Simulation summary

## NdAl3Br12 (P3121)
r²SCAN+rVV10 results
c-axis hole effective mass: 47 m₀

## BaNi2S4 (P21/m)
r2SCAN results
hole effective mass along the b axis: 2.9 m₀
hole effective mass mh* at 8° from [100]: 2.9 m₀
hole effective mass at 8° from the c* axis: 4.5 m₀

## C9H9Cl3 (P-1)
r²SCAN+rVV10 results
hole effective mass mh* at 9° from [100]: 4.4 m₀
hole band mass in a direction inclined at 9° to [001]: 7.0 m₀
mh* (2° from b*): 30 m₀

## NaTlPb2Cl6 (R3)
r²SCAN+rVV10 results
mh (∥ ab): 0.79 m₀
c-axis hole effective mass: 1.1 m₀

## Sr4ZnRe2O12 (R-3m)
r2SCAN results
mh (∥ ab): 2.4 m₀
c-axis hole effective mass: 4.9 m₀

## CsMnCr2O8 (P-1)
r²SCAN+U results
hole effective mass along [110]: 5.3 m₀
hole effective mass along [1−10]: 24 m₀

## Cs2LiRh3F12 (R-3m)
r2SCAN results
mh (∥ ab): 8.2 m₀
c-axis hole effective mass: 45 m₀

## Na3BaSr2Bi3 (Amm2)
r²SCAN+rVV10 results
m*h,a: 0.19 m₀
hole effective mass along the b axis: 1.1 m₀
c-axis hole effective mass: 1.4 m₀

## Rb2MnI2Cl4 (I4/mmm)
r²SCAN+U+rVV10 results
mh (∥ ab): 3.6 m₀
c-axis hole effective mass: 0.22 m₀

## KNa2IrBr6 (R3)
r²SCAN+rVV10 results
mh (∥ ab): 3.4 m₀
c-axis hole effective mass: 2.9 m₀

## CaFe2Si4O12 (C2)
r²SCAN+U results
hole effective mass along the b axis: 3.9 m₀
hole eff. mass (4° from [10−1]): 4.6 m₀
hole effective mass at 28° from the c* axis: 12 m₀

## RbAgTiBr6 (P312)
r²SCAN+rVV10 results
mh (∥ ab): 5.3 m₀
c-axis hole effective mass: 12 m₀

## K2SnGeBr6 (R3)
r²SCAN+rVV10 results
mh (∥ ab): 0.25 m₀
c-axis hole effective mass: 0.26 m₀

## Pb3UO6 (Pnma)
r2SCAN results
m*h,a: 1.3 m₀
hole effective mass along the b axis: 1.9 m₀
c-axis hole effective mass: 5.2 m₀

## Na2ReO3 (P63/mcm)
r2SCAN results
mh (∥ ab): 2.8 m₀
c-axis hole effective mass: 7.7 m₀

## NaClO4·2H2O (P-1)
r²SCAN+rVV10 results
hole eff. mass (24° from [1−10]): 11 m₀
hole eff. mass (10° from [11−1]): 25 m₀
hole eff. mass (18° from [1−11]): 44 m₀

## C8H16Cl3N4S2Sb (P-1)
r²SCAN+rVV10 results
hole band mass in a direction inclined at 13° to [001]: 1.2 m₀
hole effective mass mh* at 22° from [100]: 4.0 m₀
mh* (14° from b*): 13 m₀

## ZnFeNpO6 (P-31c)
r²SCAN+U results
mh (∥ ab): 5.3 m₀
c-axis hole effective mass: 8.7 m₀

## C14H12Br2O2 (C2/c)
r²SCAN+rVV10 results
hole effective mass mh* at 6° from [100]: 5.0 m₀
hole effective mass along the b axis: 11 m₀
hole effective mass at 6° from the c* axis: 20 m₀

## Hf(SeO3)2 (hafnium(IV) selenite) (P21/c)
r2SCAN results
hole eff. mass (6° from [10−1]): 1.3 m₀
hole effective mass along the b axis: 3.8 m₀
hole eff. mass (15° from [101]): 13 m₀

## LiPbSb (P4/nmm)
r²SCAN+rVV10 results
mh (∥ ab): 0.11 m₀
c-axis hole effective mass: 1.1 m₀

## CmSCl (P21/c)
r²SCAN+rVV10 results
c-axis hole effective mass: 0.39 m₀
hole effective mass along the b axis: 3.8 m₀

## wadeite-type Rb2ZrSi3O9
r2SCAN results
mh (∥ ab): 8.2 m₀
c-axis hole effective mass: 3.2 m₀

## NaVF6 (C2/m)
r2SCAN results
hole effective mass along the b axis: 6.5 m₀
c-axis hole effective mass: 7.0 m₀

## YNbPd2Sn2 (Pmn21)
r2SCAN results
hole effective mass along the b axis: 0.70 m₀
c-axis hole effective mass: 0.93 m₀
m*h,a: 1.3 m₀

## PuSbO4(OH)2 (P-1)
r2SCAN results
hole effective mass mh* at 5° from [100]: 1.8 m₀
hole band mass in a direction inclined at 4° to [001]: 2.2 m₀

## TlAuUSe3 (Cmcm)
r²SCAN+rVV10 results
m*h,a: 1.4 m₀
hole effective mass along the b axis: 3.3 m₀
c-axis hole effective mass: 6.0 m₀

## Na3La2PuSe6 (C2/m)
r²SCAN+rVV10 results
hole band mass in a direction inclined at 8° to [001]: 46 m₀

## rhombohedral lead niobate (R3m)
r2SCAN results
mh (∥ ab): 13 m₀
c-axis hole effective mass: 0.97 m₀

## K5PPo (P4/mmm)
r²SCAN+rVV10 results
mh (∥ ab): 1.9 m₀
c-axis hole effective mass: 42 m₀

## C14H11CdClN4S (P-1)
r²SCAN+rVV10 results
hole band mass in a direction inclined at 17° to [001]: 4.2 m₀
m* of holes at 23° from the normal to (100): 7.8 m₀
mh* (20° from b*): 12 m₀

## CdSiN2 (I-42d)
r2SCAN results
mh (∥ ab): 1.1 m₀
c-axis hole effective mass: 1.4 m₀